Calculated properties

| compound | symmetry | system | theory | remark | result |
|---|---|---|---|---|---|
| Cs2NaYCl6 | #225 | neutral vacant Cs site, cell size N_atoms = 30 | GGA-PBEsol | doubtful | total spin magnetic moment of the cell 0.342 Bohr magnetons; largest single-site spin moment (m_max) 0.034 Bohr magnetons |
| CaBiSbO6 | #149 | - | SCAN | - | hole eff. mass (directional harmonic avg.) 3.461 mₑ; E_mix (ref. CaBi2O6 and CaSb2O6, both P-31m) 6.047 meV atom⁻¹ |